Computed values

With PBEsol, we obtain for O6Si2Ti [C2, monoclinic] (+0.8% uniaxial strain along [010]) a volume per atom of 15 Å3/atom. Calculations on Ga2AlAs3 [I-4m2] with vdW-DF-cx yield a θ_D from elastic constants of 340.0 K. Calculations on AlInMgO4 [R3m, rhombohedral] (at 3 GPa) with MACE-MPA-0 (machine-learned potential) yield a volume per atom of 11 Å3/atom. With PBEsol, we obtain for TaNbN2 [Imm2] (remark: doubtful) a mean electronic dielectric constant ε_∞ of 22.25 and a n_∞ (orientational average) of 4.717.